Computed values

Calculations on AuTi4Zn(110) (P4/mmm) (8.5 Å film) with r2SCAN+SOC yield an E_vac − EF of 4.3 eV.
With GGA-PBEsol, we obtain for a slab model of the (10-10) surface of Au3Rh2Y3 (about 12 Å thick (on the ordered crystal's own axes)) an E_vac − EF of 3.5 eV.
With r²SCAN, we obtain for CuHf2Zn6(10-10) (P-3m1) (9.2 Å film) an E_vac − EF of 3.9 eV.
Calculations on IrSn4(010) (Ccce) (5.7 Å film) with r2SCAN+SOC yield an E_vac − EF of 4.3 eV.
Calculations on As2GdNi4(100) (P4_2/mnm) (10.8 Å film) with PBEsol+U yield an E_vac − EF of 4.6 eV.
Calculations on ordered Ba0.75Ca0.25(110) (P4/mmm) (10.1 Å film) with r2SCAN+SOC yield an E_vac − EF of 2.4 eV.
With HSE03, we obtain for the (110) surface of Sc3CP (Cmcm) (6.6 Å film) an E_vac − EF of 3.4 eV.
Calculations on a slab model of the (110) surface of AlLaMgNi (about 8 Å thick (on the ordered crystal's own axes), with Ga for the outermost Al) with HSE06 yield an E_vac − EF of 4.0 eV.
With r²SCAN, we obtain for Au3CaZn3(0001) (P6_3/m) (10.5 Å film) an E_vac − EF of 3.3 eV.
Calculations on MoRu2(0001) (P6_3/mmc) (6.5 Å film) with r²SCAN yield an E_vac − EF of 4.5 eV.
With r2SCAN+SOC, we obtain for B3W2(100) (Imm2) (9.1 Å film) an E_vac − EF of 5.1 eV.
Calculations on SbSc5Se5(100) (C2/m) (17.3 Å film) with r²SCAN yield an E_vac − EF of 3.7 eV.